Computed values

1. rhombohedral Mg4ZnCd3Te8 (space group R3m): GGA-PBEsol bulk elastic modulus 39 GPa